DFT results

When trigonal Al6Zr3Hf3C10 (P3m1, trigonal) is calculated with DFT (PBE), the lattice constant a is 3.345 Å, the lattice constant c is 27.60 Å, the density is 6.773 g/cm³, the mean distance to the nearest neighbour is 2.146 Å, the shortest distance from Al to its first shell of neighbours is 1.931 Å and the longest distance from Al to its first shell of neighbours is 2.062 Å.